First-principles data

amorphous oxide with a metal composition of In:Ga:Zn = 1:3:6, O atom (of those within 4 Å) whose 1s level changes most at an O vacancy holding one H (charge -1; with two electrons trapped on metals)
functional: HSE06 ΔSCF on r²SCAN geometries
remark: not checked against measurements; a learned potential made the glass; some sites may ionize in a larger cell; some sites aren't minima in HSE06; some sites include a lasting rearrangement of the glass; most sites are probably less stable than at charge +1
scatter (1σ) of the core-level O 1s binding-energy shift (over 31 sites): 0.42 eV